Simulation summary

the product complex of the gas-phase ligand exchange SnCl4 + Al(C2H5)3 → Sn(C2H5)Cl3 + Al(C2H5)2Cl, singlet by PW6B95-D3(BJ)//ωB97X-D3(BJ) (remark: not checked against measurements) => enthalpy relative to the separated reactants at 298 K -179.1 kJ/mol
the reactant complex of the gas-phase reaction Al(CH3CH(CH3)O)(CH3)2 + cyclo[NHSiH2NHSiH2] → Al(NHSiH2NHSiH2OCH(CH3)2)(CH3)2, singlet; second reactant: a molecular model of a silazane ring of two Si; surface modeled: silicon nitride by PBE0-D3(BJ)//ωB97X-D3(BJ) (remark: not checked against measurements; a structure keeps a stray imaginary mode) => enthalpy relative to the separated reactants at 298 K -94.4 kJ/mol
reactant complex of the gas-phase abstraction Co(tmeda)Cl2 + H → Co(tmeda)Cl + HCl, triplet; tmeda: tetramethylethylenediamine by r2SCAN-D4//ωB97X-D3(BJ) (remark: not checked against measurements) => enthalpy relative to the separated reactants at 298 K -122.2 kJ/mol
intermediate of the gas-phase ligand exchange Ir(acac)(CO)2 + SiCl4 → IrCl(CO)2 + SiCl3OC(CH3)(CHC(CH3)(O)), singlet, with both the old and the new bonds; acac: acetylacetonate by r2SCAN-D4//ωB97X-D3(BJ) (remark: not checked against measurements) => enthalpy relative to the separated reactants at 298 K 53.4 kJ/mol
gas-phase intermediate on the protolysis route from IrF6 + HI to IrF5I + HF, quartet, whose only reacting bonds are the old Ir-F and the new H-F by ωB97M-V//ωB97X-D3(BJ) (remark: not checked against measurements; strong spin-orbit coupling is left out) => enthalpy relative to the separated reactants at 298 K -80.6 kJ/mol
the reactant complex of the gas-phase abstraction PtCl2(CO)2 + SiH3 → PtCl(CO)2 + SiH3Cl, doublet by ωB97M-V//ωB97X-D3(BJ) (remark: not checked against measurements; strong spin-orbit coupling is left out) => enthalpy relative to the separated reactants at 298 K -76.8 kJ/mol
pre-reaction complex of the gas-phase reaction Al(CH3)3 + SiCl(OSiH3)3 → Al(CH3)2Cl + Si(CH3)(OSiH3)3, singlet; second reactant: a molecular model of a chloride; surface modeled: silica by ωB97M-V//ωB97X-D3(BJ) (remark: not checked against measurements) => enthalpy relative to the separated reactants at 298 K -54.1 kJ/mol
product-side complex in the gas-phase protolytic ligand exchange CuCl + HI → CuI + HCl, 2S+1 = 1 by ωB97M-V//ωB97X-D3(BJ) (remark: not checked against measurements) => enthalpy relative to the separated reactants at 298 K -108.4 kJ/mol